Calculated properties

An O atom (bonded to 1 In and 2 Ga; 2.59 Å from the defect) at interstitial H (charge -1; as H on metal; nearest metals In at 1.7 Å, Ga at 2.7 Å, Zn at 3.0 Å, Zn at 3.3 Å and Ga at 3.5 Å) in InGaZnO₄ (amorphous, low density, 5.24 g/cm³) was studied in r2SCAN (remark: not checked against measurements; a learned potential made the glass; usually not the lowest form at this charge; without the cell's charged background, about 0.2 eV higher per unit of positive charge; with the core hole its sign may differ), where its ΔEB(O 1s, initial state) with respect to the pristine-film O average equals -0.09 eV and its initial-state ΔBE(O 1s) vs. the same atom without the defect equals -0.03 eV.